When Ag₂Cu₃Ru [P3m1, No. 156] ((0001) plane strained biaxially by -1.2%) is calculated with r2SCAN meta-GGA (remark: doubtful), the largest spin moment on one atom is 1.019 μB.
We ran DD-RSH-CAM on C₂₀H₁₇N₃O₃ [P1, No. 1] and found that its computed band gap is 5.83 eV.
When La₆O₂Sn₃ [I4/mmm, No. 139] is calculated with MACE-MPA-0 (machine-learned potential), the shear modulus (Hill average) is 22.96 GPa, the Young's modulus (Hill average) is 59.90 GPa, the elastic constant C11 is 75.78 GPa, the elastic constant C12 is 45.51 GPa, the elastic constant C13 is 31.53 GPa and the elastic constant C33 is 90.83 GPa.
We ran r2SCAN+D3(BJ) on HfO3 [Cmcm] (+0.5% biaxial strain in the (010) plane) and found that its computed smallest direct gap is 3.836 eV.